According to RPBE//rev-vdW-DF2, adsorbed CuI splitting into Cu* and I* on the Al-terminated θ-CuAl$_{2}$ (001) facet precovered with 6.2 C$_{2}$H$_{5}$ per nm² (supercell area of 1.46 nm²) (remark: the layer has a lower arrangement that the search missed; the barrier may be too high, as the path starts above the reactants' lowest state; the saddle has no imaginary mode on a rigid slab; the surface itself rearranges) has an energy of the activated complex relative to the reactant in the gas phase of -0.53 eV and a TS energy shift, covered minus clean surface, gas-referenced of 1.60 eV.